Computed values

clean Ru(0001) surface, reaction Ru(tmm)(CO)3 → Ru(tmm)(CO)3* (between the inhibitors; Ru(tmm)(CO)3 = tricarbonyl(trimethylenemethane)ruthenium) at a full inhibitor layer of acetylacetone (enol) (bound by Hacac → C5H7O2* + ½ H2; 2.5 per nm²), less one molecule per cell,, surface cell area 1.57 nm², p = 10 Pa | transition-state theory on r2SCAN+rVV10 (remark: not checked against measurements; from a constrained structure, not a true saddle; the top may be a constrained point on the way into the layer; with estimated vibrations) | log10 of the prefactor of the reaction from the adsorbed state in s⁻¹ at 250 °C 12.8 | common logarithm of the forward reaction rate coefficient (per second, from the adsorbed state) at 250 °C 12.6
methylated a-SiO2 (SiOCH model) with 2.8 Si-CH3 and 1.4 OH per nm², reaction triazole → C2H2N3* + H* (by N-H scission, opening one of the surface's Si-O bonds; triazole = 1,2,4-triazole), surface cell area 1.45 nm², p = 10 Pa | transition-state theory on r2SCAN+rVV10 (remark: this method missed its lab check on sticking probabilities; one patch of a glass that a learned potential made; the slab may have a lower form; with estimated vibrations) | log10 of the prefactor of the reaction from the adsorbed state in s⁻¹ at 250 °C 12.1 | common logarithm of the forward reaction rate coefficient (per second, from the adsorbed state) at 250 °C -8.4